Calculated properties

We ran WC on the (010) surface of In2GaP3 (space group Imm2) (12.1 Å film) (remark: doubtful: it includes the strain energy of another functional's geometry) and found that its surface energy is 0.76 J/m2.

We ran r²SCAN on the (100) surface of RuNiSi4 (space group C2/m) (12.5 Å film) and found that its calculated band gap is 0.00 eV.

When neutral antisite germanium on the silicon sublattice (GeSi) (site 4 of 4) in trigonal Ge₂Si (space group P3m1) (48-atom cell, Ge-rich growth conditions) is calculated with SCAN (remark: doubtful: it includes the strain energy of another functional's geometry), the formation energy is 0.13 eV.

When rhombohedral GeSb₂Te₄ (space group R3m) is calculated with rVV10, the volume is 32.8 Å³/atom.

We ran rVV10 on a 2D form of monoclinic SnZrS₄ (space group P2/m) (3-layer-thick film) and found that its ionization energy is 6.65 eV.

When the (110) surface of tetragonal LaOBiTe₂ (space group P4/nmm) (4.2 Å slab) is calculated with MACE-MPA-0 (machine-learned potential) (remark: doubtful: the cells may differ in a second way, such as a distortion that only some of them made, so their differences needn't come from the stated change), the surface energy is 0.33 J/m2.

When the (101̄0) surface of hexagonal AgYSi (space group P6̄2m) (18.0 Å slab) is calculated with PBEsol, the work function is 2.97 eV.

We ran HSEsol on a (110) slab of InAs (thickness of about 9 Å, with substitution of the outermost As by P) and found that its calculated band gap is 1.54 eV.